r²SCAN predicts that tetragonal As2 Np1 Y1 (P4/mmm, tetragonal) has a permittivity at 633 nm (ε1) of 7.5 and a permittivity at 633 nm (ε2) of 8.1.
r²SCAN predicts that tetragonal Cu12 Si1 Zn3 (P4/mmm, tetragonal) has a unscreened plasma energy of free electrons of 7.51 eV, a least unscreened plasma energy over polarisations of 7.14 eV, a lowest plasmon of 13.15 eV, a plasmonic quality −ε1/ε2 at 633 nm of 2.3, a sunlight absorbed by an opaque piece of 20 % and a daylight through a 10 nm film of 44 %.
r²SCAN+rVV10 gives monoclinic C<sub>5</sub>H<sub>4</sub>O<sub>4</sub>N<sub>2</sub> (P2<sub>1</sub>, monoclinic) an electrons per atom (filled shells, N 2p) of 2.5 and a band centre from the valence band top (filled shells, N 2p) of -6.03 eV.
r²SCAN predicts that tetragonal C1 La1 Sn1 Y2 (P4/mmm, tetragonal) has an electrons per atom (filled shells, Sn 5p) of 3.1, a band centre from the Fermi level (filled shells, Sn 5p) of -2.20 eV, an electrons per atom (filled shells, C 2p) of 3.3 and a band centre from the Fermi level (filled shells, C 2p) of -2.31 eV.